Computed values

We ran HSE06 on Br incorporated on the S sublattice (Br_S) in S4V5 (space group I4/m) (1 in 12) and found that its density of electronic states g(E) within roughly 0.4 eV on either side of the Fermi level is 0.431 states/eV per atom.